Formula  Space group  Case  Functional  Remark  Formation energy [eV]
ordered Cd₀.₃₇₅Hg₀.₂₅Zn₀.₃₇₅S  P3m1, trigonal  neutral Cd on the Zn site (site 3 of 3), vs. pure elements, 48 atoms/cell  HSE  -  0.19
Ca₃IrSn₃  P-1, triclinic  neutral N interstitial defect, vs. pure elements, 28 atoms/cell  DFT-LDA  doubtful: it includes the strain energy of another functional's geometry  -0.66
Pt4SSe2Te5  P3m1  neutral Pt vacancy (site 2 of 4), 36-atom cell, from the pure elements  HSE  doubtful: it includes the strain energy of another functional's geometry  2.33
GaAl2P2Sb  Imm2  neutral Sb-on-Ga antisite, 30-atom cell, from the pure elements  GGA-PBEsol  -  1.90
Ta₃Mo  P-1, triclinic  neutral missing Ta atom (site 3 of 3), 32-atom host supercell, Ta-rich regime  MS-PBEl  doubtful: it includes the strain energy of another functional's geometry  3.54
ZnV₂O₄  R3m, rhombohedral  neutral missing Zn atom (4-fold site), vs. pure elements, 28 atoms/cell  N12  doubtful: it includes the strain energy of another functional's geometry  1.80
Rh₃CoNi₃Al₇  P1, triclinic  neutral Co on the Ni site (next to 8 Al, 2 Co and 4 Rh), vs. pure elements, 28 atoms/cell  r²SCAN-L  doubtful: it includes the strain energy of another functional's geometry  -0.01
MgZr₂Pt₂  P4/mbm, tetragonal  neutral missing Mg atom, vs. pure elements, 30 atoms/cell  vdW-DF2  doubtful: it includes the strain energy of another functional's geometry  1.46
La2Pd5Ge2  P4/mmm  neutral Pd vacancy (12-fold site), 36-atom cell, from the pure elements  SevenNet-l3i5 (machine-learned potential)  -  1.13
LaY₂InO  P4/mmm, tetragonal  neutral missing O atom, vs. pure elements, 30 atoms/cell  SevenNet-l3i5 (machine-learned potential)  -  5.80
SnGe₁₁  Pm, monoclinic  neutral missing Ge atom (site 2 of 11), 24-atom host supercell, Sn-rich regime  HSE  doubtful: it includes the strain energy of another functional's geometry  1.99
HgZn₂SeTe₂  P1, triclinic  neutral missing Te atom (site 1 of 4), vs. pure elements, 24 atoms/cell  r²SCAN+D3(BJ)-ATM  -  1.81
GdAu2In  Fm-3m  neutral Au vacancy, 32-atom cell, from the pure elements  MACE-MPA-0 (machine-learned potential)  -  0.93
LiPtIn₂  Fm-3m, cubic  neutral missing Pt atom, vs. pure elements, 32 atoms/cell  r²SCAN  doubtful  2.41
K₂NaBi  P6₃/mmc, hexagonal  neutral missing K atom, vs. pure elements, 32 atoms/cell  r²SCAN+rVV10  -  1.44
Nb₂FeB₂  P4/mbm, tetragonal  neutral Fe on the Nb site, vs. pure elements, 30 atoms/cell  optB86b-vdW  doubtful: it includes the strain energy of another functional's geometry  1.79
N₂H₃I₃  P2₁/m, monoclinic  neutral missing H atom (site 1 of 2), vs. pure elements, 32 atoms/cell  r²SCAN+D3(BJ)  -  2.20
Cd2Hg3STe4  Cm  neutral Hg vacancy (site 3 of 3), 30-atom cell, from the pure elements  PET-MAD-S 1.6 (machine-learned potential)  -  1.43
ordered In₀.₄Ga₀.₆As₀.₆Sb₀.₄  I-4m2, tetragonal  neutral missing Ga atom (next to 4 Sb), vs. pure elements, 30 atoms/cell  HSE  doubtful: it includes the strain energy of another functional's geometry  3.10
Ti3Ni4Ge2Si2  C2/m  neutral H interstitial, 33-atom cell, from the pure elements  r²SCAN  -  0.86
YPd6Al  P4/mmm  neutral H interstitial, 32-atom cell, from the pure elements  r²SCAN+D3(BJ)  -  -0.41
Zr6IrTe2  P31m  neutral Zr vacancy (14-fold site), 27-atom cell, from the pure elements  r²SCAN  -  2.63
ScPt₂Zn₂Ga₂  R-3m, rhombohedral  neutral Sc on the Ga site, vs. pure elements, 28 atoms/cell  r²SCAN  -  -0.98
ordered Hg₀.₁₂₅Zn₀.₈₇₅S  Cm, monoclinic  neutral missing S atom (site 3 of 8), vs. pure elements, 32 atoms/cell  r²SCAN+D4+SOC  doubtful: it includes the strain energy of another functional's geometry  4.27